Computed values

LuSbO4 (space group I41/a) by PBEsol (remark: doubtful: the cell is unstable against strain in DFT) => single-crystal elastic constant C11 284.9 GPa, single-crystal elastic constant C12 137.9 GPa, single-crystal elastic constant C13 77.16 GPa, single-crystal elastic constant C33 231.5 GPa, single-crystal elastic constant C44 25.90 GPa
Sc2AlCo3 (space group R-3m), in the unit cell of Sc2FeCo3 by HSE06 (remark: doubtful: the k-mesh, or the interpolation on it, may be too coarse) => single-crystal elastic constant C11 111.5 GPa, single-crystal elastic constant C12 161.5 GPa, single-crystal elastic constant C13 117.7 GPa, single-crystal elastic constant C33 114.5 GPa, single-crystal elastic constant C44 14.76 GPa
GaSnO3 (space group P-31m), in the unit cell of AlSnO3 by SevenNet-0 (machine-learned potential) => single-crystal elastic constant C11 217.5 GPa, single-crystal elastic constant C12 113.3 GPa, single-crystal elastic constant C13 74.92 GPa, single-crystal elastic constant C33 174.0 GPa, single-crystal elastic constant C44 -6.64 GPa
Cs2MgSnP2 (space group P-4m2) by PET-OMat-S (machine-learned potential) => single-crystal elastic constant C11 16.26 GPa, single-crystal elastic constant C12 16.24 GPa, single-crystal elastic constant C13 -0.86 GPa, single-crystal elastic constant C33 -2.55 GPa, single-crystal elastic constant C44 0.10 GPa
In6GaBi (space group P4/mmm) by MACE-MPA-0 (machine-learned potential) => single-crystal elastic constant C11 33.32 GPa, single-crystal elastic constant C12 33.19 GPa, single-crystal elastic constant C13 33.00 GPa, single-crystal elastic constant C33 38.37 GPa, single-crystal elastic constant C44 6.53 GPa
LaCdPTe (space group R-3m) by SevenNet-0 (machine-learned potential) => single-crystal elastic constant C11 41.73 GPa, single-crystal elastic constant C12 11.97 GPa, single-crystal elastic constant C13 0.01 GPa, single-crystal elastic constant C33 0.02 GPa, single-crystal elastic constant C44 0.00 GPa
TiNi3 (space group Fm-3m) by MACE-MPA-0 (machine-learned potential) (remark: doubtful: the cell is unstable against strain in DFT) => single-crystal elastic constant C11 153.0 GPa, single-crystal elastic constant C12 199.3 GPa, single-crystal elastic constant C44 116.4 GPa
Ba2MgS3 (space group P-3m1) by SevenNet-0 (machine-learned potential) => single-crystal elastic constant C11 50.68 GPa, single-crystal elastic constant C12 61.09 GPa, single-crystal elastic constant C13 38.13 GPa, single-crystal elastic constant C33 87.78 GPa, single-crystal elastic constant C44 18.11 GPa
MnRuPtGa (space group R3m) by SevenNet-l3i5 (machine-learned potential) => single-crystal elastic constant C11 116.3 GPa, single-crystal elastic constant C12 219.5 GPa, single-crystal elastic constant C13 283.7 GPa, single-crystal elastic constant C33 39.70 GPa, single-crystal elastic constant C44 -27.06 GPa, highest zone-center phonon frequency of the computed cell 187.2 1/cm
Ac2OH4 (space group R-3m) by SevenNet-0 (machine-learned potential) => single-crystal elastic constant C11 101.4 GPa, single-crystal elastic constant C12 119.0 GPa, single-crystal elastic constant C13 28.14 GPa, single-crystal elastic constant C33 139.0 GPa, single-crystal elastic constant C44 13.53 GPa
CsCl3 (space group R-3m) by PBEsol => single-crystal elastic constant C11 10.05 GPa, single-crystal elastic constant C12 8.74 GPa, single-crystal elastic constant C13 6.64 GPa, single-crystal elastic constant C33 9.73 GPa, single-crystal elastic constant C44 -0.47 GPa
Li3BiSe4 (space group I4/mmm) by PET-MAD-S 1.6 (machine-learned potential) => single-crystal elastic constant C11 92.81 GPa, single-crystal elastic constant C12 19.94 GPa, single-crystal elastic constant C13 21.20 GPa, single-crystal elastic constant C33 62.69 GPa, single-crystal elastic constant C44 9.22 GPa
TaF3Cl (space group Pm-3m) by PET-OMat-S (machine-learned potential) => single-crystal elastic constant C11 365.8 GPa, single-crystal elastic constant C12 31.23 GPa, single-crystal elastic constant C44 -3.02 GPa
Au2PbGa2 (space group P6_3/mmc) by HSE06 => single-crystal elastic constant C11 90.61 GPa, single-crystal elastic constant C12 62.79 GPa, single-crystal elastic constant C13 53.35 GPa, single-crystal elastic constant C33 125.8 GPa, single-crystal elastic constant C44 20.34 GPa
MgZrAu (space group P-62m), in the unit cell of MgZrPd by SevenNet-l3i5 (machine-learned potential) => single-crystal elastic constant C11 145.8 GPa, single-crystal elastic constant C12 99.04 GPa, single-crystal elastic constant C13 123.0 GPa, single-crystal elastic constant C33 118.4 GPa, single-crystal elastic constant C44 44.54 GPa
ZnPbSSe (space group R3m) by PBEsol (remark: doubtful: the cell is unstable against strain in DFT) => single-crystal elastic constant C11 70.37 GPa, single-crystal elastic constant C12 54.77 GPa, single-crystal elastic constant C13 18.28 GPa, single-crystal elastic constant C33 18.19 GPa, single-crystal elastic constant C44 0.05 GPa